Calculated properties

According to OFR2, Ra2Bi3SbO12 (C2) (remark: doubtful: it includes the strain energy of another functional's geometry) has an energy of mixing from RaBi2O6 and RaSb2O6 in the P-31m structure of 1.782 meV/atom.